(111) Ir3Ta surface [Pm-3m, No. 221], L12 phase, 15.7 Å slab (1×1, relaxed), cut at a 2.25 Å layer spacing, both faces with Ir and Ta outermost, Ir atom 2.19 Å under the outermost atom by r²SCAN => outward relaxation relative to the bulk-terminated position -0.01 Å, in-plane displacement from the bulk position 0.01 Å, net Bader charge -0.54 e, shortest iridium-tantalum distance 2.684 Å
interstitial N2 in amorphous In-Ga-O (In:Ga = 2:1), averaged over sites bordering voids by HSE06 (remark: a learned potential made the glass; not checked against measurements; a lower hop is often missed; one hop doesn't show how mobile it is) => smallest site-to-site hopping barrier of N2 (one hop, charge 0) 2.18 eV
polar Pca2₁ phase of ZrO2 with 6.25 cat.% Ge and 6.25 cat.% Ti, zero external stress, one Zr28Ge2Ti2O64 SQS supercell, one domain, index 1 for the long axis and 3 for the polar axis, pointing along P relative to fluorite by r²SCAN (remark: not checked against measurements; the polar phase is strongly distorted; uncertain, as one strain is very soft) => piezoelectric modulus d33 -4.9 pm/V, piezoelectric modulus d31 -9.9 pm/V, piezoelectric modulus d32 0.1 pm/V, piezoelectric modulus d15 -14.4 pm/V, piezoelectric modulus d24 18.0 pm/V
oxygen vacancy in 1:1:1 amorphous In-Ga-Mg oxide (In:Ga:Mg cation ratio) by HSE06 (remark: a learned potential made the glass; not checked against measurements) => SD over sites of the lowest one-hop vacancy diffusion barrier, charge state +2 0.32 eV
Be-doped AlP (F-43m, 7.6×10²⁰ cm⁻³, 3.12% of Al sites substituted), regularly spaced neutral dopants, constrained to the pristine r2SCAN cell by r²SCAN (remark: the same calculation in HSE06 missed its lab check) => spin-orbit-induced change in the Drude effective mass of the dopant-free host with the same number of holes in rigid bands 5 %
zirconium boride [P6/mmm, No. 191], platinum diffusion by exchange with a vacancy, on the Zr sublattice, in a pair with one Zr vacancy by optB86b-vdW on r2SCAN geometries (remark: the same calculation in r2SCAN missed its lab check; may not be converged with the cell's size; an upper bound) => activation energy of diffusion at a fixed vacancy concentration 4.00 eV
β-Si3N4(0001) with 6.0 NH2 and 6.0 NH per nm², reaction N-Ta(NMe2)4* + N2H4 → N-Ta(NMe2)3(NHNH2)* + HNMe2 (co-reactant's ligand exchange; following N-H* + Ta(NMe2)5 → N-Ta(NMe2)4* + HNMe2; the grafted Ta is bonded to one NH of the surface), 1.50 nm² cell by r2SCAN+rVV10 (remark: not checked against measurements) => adsorption energy prior to reaction (negative values indicate binding) -0.59 eV, energy of reaction ΔEr (reactants and products both separated) 0.39 eV, reaction energy at the best site found, after byproduct desorption and relative to the separated reactants -0.39 eV, pre-desorption reaction energy E_rxn (vs. separated reactants) 0.20 eV, gaseous product desorption energy 0.19 eV
alpha-cristobalite SiO2 (101) surface carrying 4.9 × 10¹⁴ single silanols/cm², band of the skeletal bend at CH bonded to two C and Ir (mixed with the antisymmetric Ir-C stretch of CH bonded to two C and Ir; the lower in wavenumber of 2 such; one mode per cell) at the reacting site after the step O-H* + Ir(EtCp)(cod) → O-Ir(cod)* + EtCpH (cod = 1,5-cyclooctadiene), lateral cell size 1.6 nm² by PBEsol (remark: not checked against measurements; another conformer than in r2SCAN+rVV10; the product may have lower forms; rough, from few k-points) => total in-plane IR intensity per cell (both components added) 1.6 km/mol
Ir(Me-amd)(CO)2* → Ir(CH3NC(CH3)NCH2)(CO)2* + H* on Ir(111) with 6.2 CN nm⁻² preadsorbed, 1.61 nm² cell, Me-amd: N,N'-dimethylacetamidinate by optB88-vdW//rev-vdW-DF2 (remark: the same calculation in rev-vdW-DF2 missed its lab check on clean surfaces' barriers; the layer rearranges into a higher form than its reference, and a lower one may exist; the search may have missed a lower arrangement of the layer; the top lies below the separated reactants or products) => reaction barrier measured from the adsorbed reactant 0.92 eV, reverse barrier referenced to the products adsorbed separately -0.11 eV, Ea,app (from the gas-phase reactant) -3.27 eV
gaseous InMe(iBu), name: isobutyl(methyl)indium by binary-encounter-Bethe (BEB) theory on G0W0 levels//ωB97X-D3(BJ) (remark: this method missed its lab check) => maximum total electron-impact ionization cross section 20.4 Å²
tantalum disilicide [P6222, No. 180], rhenium interstitial by r²SCAN (remark: not checked against measurements) => solution energy of Re relative to bulk Re 4.28 eV
the gas-phase dissociative ionization e⁻ + Cu(MeCp)2 → Cu(MeCp) + MeCp⁺ + 2 e⁻ by ωB97M-V//ωB97X-D3(BJ) (remark: not checked against measurements; a ground state's spin is unsure) => thermochemical threshold Eth(0 K) 9.97 eV
iridium(IV) oxide [P42/mnm, No. 136], B bound to the O vacancy, B with 3 O in its coordination shell, host Ir pushed out of the lattice sites by r²SCAN => shortest boron-oxygen distance 1.41 Å, distance from B to the nearest ideal Ir lattice site (vacant) 0.92 Å, off-centre distance of B from the nearest O vacancy site 2.7 Å
m-hafnium dioxide, scandium atom occupying a hafnium lattice site complexed with a fluorine atom occupying an oxygen lattice site, lowest-energy configuration for each charge state by r²SCAN (remark: not checked against measurements) => algebraically smallest eigenvalue of Pij, the elastic dipole tensor, in the 0 charge state (positive if the crystal expands) -2.4 eV, intermediate principal elastic dipole component, charge 0 (sign convention: positive = expansive) 0.3 eV, maximum eigenvalue of the elastic dipole tensor Pij for q = 0 (positive = expansive) 2.1 eV
bare Ge(111), with adatoms and rest atoms (2×2), etch step ClF3(g) → ClF (near the surface, with no covalent bond to it) + 2 F (each on 1 Ge) (ClF3 breaking its Cl-F bond), periodic slab with a lateral area of 1.66 nm² by RPBE//r2SCAN+rVV10 (remark: not checked against measurements) => relative energy of the product (separated reactants = 0) -4.91 eV
an O vacancy with 2 N in place of 2 O beside it near the interface of monoclinic HfO2(001) on amorphous SiO2, 0.2 Å into the monoclinic HfO2 from interface 1 by HSE06 (remark: one site in one model; the defect moves or rebonds away from this site) => total spin magnetisation in charge state -2 0.00 μ_B